[r2SCAN] ordered K0.5Li1.5O in P2_1/c: avg. Bader charge (K) = 0.77 e, avg. Bader charge (Li) = 0.87 e, avg. Bader charge (O) = -1.69 e